DFT results

formula, system, functional, remark, result
bare W(110), "reaction Hf(NMe2)4 → C8H23HfN4* + H* (by C-H scission; Hf(NMe2)4 = tetrakis(dimethylamido)hafnium) at a full inhibitor layer of (dimethylamino)trimethylsilane (bound by SiMe3(NMe2) → SiC5H14N* + ½ H2; 2.0 per nm²), less one molecule per cell,, 1.48 nm² cell", optB88-vdW//r²SCAN+rVV10, not checked against measurements; an unconfirmed saddle, "ΔE‡ relative to the separated reactants -1.52 eV; activation barrier from the adsorbed state 0.34 eV; inhibitor-induced shift in transition-state energy (inhibited minus uninhibited surface, each at its best site) 1.40 eV"
"amorphous Si36N22C28H54 (SiCN:H, [H] = 39 at.%)", "reaction Si-CH3 + NH3 → Si-NH2 + CH4 of one molecule with one Si-CH3 bond, one site picked for a low-lying product, d(Si–C) = 1.85 Å, attacked Si bound to 2 N + 2 C, leaving C to 3 H + 1 Si, ∠Si–C–X = 108°, 110°, 114°", rev-vdW-DF2 on r²SCAN+rVV10 geometries, "barely checked against measurements; the glass is a bond-switching model; probably about 0.2 eV too low, to judge by coupled cluster on molecules", TS energy (relative to the isolated molecule and bare glass) 3.37 eV; barrier to reaction from the molecule's energetically most favourable state beside the bond 3.59 eV
amorphous SiO2 with 4.1 OH per nm², "reaction O-H* + HfCpCl3 → O-HfCl3* + CpH (HfCpCl3 = trichloro(cyclopentadienyl)hafnium) at a full inhibitor layer of (dimethylamino)trimethylsilane (bound by SiMe3(NMe2) + H* → SiC3H9* + C2H7N; 2.8 per nm²), 1.45 nm² cell", optB88-vdW//r²SCAN+rVV10, not checked against measurements; a higher saddle may lie on the way; one patch of a glass that a learned potential made; the slab has a lower form, "ΔE‡ relative to the separated reactants 2.09 eV; activation barrier from the adsorbed state 2.85 eV; inhibitor-induced shift in transition-state energy (inhibited minus uninhibited surface, each at its best site) 2.17 eV"
bare Ru(0001) slab, "reaction [C2H3O2]* + Ta(NMe2)5 → NMe2* + [C2H3O2]Ta(NMe2)4* (Ta(NMe2)5 = pentakis(dimethylamido)tantalum) at a full inhibitor layer of acetic acid (bound by AcOH → C2H3O2* + ½ H2; 7.6 per nm²), lateral cell area: 1.57 nm²", r²SCAN+rVV10, "not checked against measurements; a surface atom is drawn up, over an unknown barrier; from a constrained structure, not a true saddle", ΔE‡ relative to the separated reactants 6.62 eV; activation barrier from the adsorbed state 7.24 eV
amorphous TiO2 surface bearing 4.1 OH groups per nm², "reaction MoCl5 → MoCl4* + Cl* at a full inhibitor layer of (dimethylamino)trimethylsilane (bound by SiMe3(NMe2) + H* → SiC3H9* + C2H7N; 3.4 per nm²), less one molecule per cell,, lateral cell area: 1.46 nm²", optB88-vdW//r²SCAN+rVV10, "not checked against measurements; from a constrained structure, not a true saddle; one patch of a glass that a learned potential made", "ΔE‡ relative to the separated reactants -0.83 eV; activation barrier from the adsorbed state 0.21 eV; inhibitor-induced shift in transition-state energy (inhibited minus uninhibited surface, each at its best site) 0.47 eV"
"hydrogenated amorphous silicon carbide (a-SiC:H, 42 at.% H, Si40C44H60 cell)", "reaction Si-Si + H2O → Si-OH + H-Si of one molecule with one Si-Si bond, one site selected for a low-lying transition state, d(Si–Si) = 2.4 Å, attacked Si with 3 C and 1 Si neighbors, leaving Si with 3 C and 1 Si, ∠ at the latter = 96°, 101° and 118° from this bond", r²SCAN on r²SCAN+rVV10 geometries, "barely checked against measurements; the glass is a bond-switching model; other bonds change too; probably about 0.2 eV too low, to judge by coupled cluster on molecules", TS energy (relative to the isolated molecule and bare glass) 1.47 eV; barrier to reaction from the molecule's energetically most favourable state beside the bond 1.71 eV
amorphous Al2O3 surface bearing 7.2 OH groups per nm², "reaction Mo(CO)6 → Mo(CO)5* + CO at a full inhibitor layer of benzenethiol (bound by PhSH + OH* → C6H5S* + H2O; 2.7 per nm²), less one molecule per cell,, lateral cell area: 1.11 nm²", rev-vdW-DF2//r²SCAN+rVV10, not checked against measurements; one patch of a glass that a learned potential made; the slab has a lower form, ΔE‡ relative to the separated reactants 1.02 eV; activation barrier from the adsorbed state 1.59 eV; energy change of reaction from isolated reactants to adsorbed products 0.74 eV; reaction energy from the separated reactants to the separated products 0.77 eV
bare Mo(110) slab, "reaction [C4H9S]* + MoCl5 → Cl* + [C4H9S]MoCl4* at a full inhibitor layer of butanethiol (bound by BuSH → C4H9S* + ½ H2; 5.9 per nm²), less one molecule per cell,, lateral cell area: 1.54 nm²", r²SCAN+rVV10, not checked against measurements; the top may be a constrained point on the way into the layer, ΔE‡ relative to the separated reactants -1.71 eV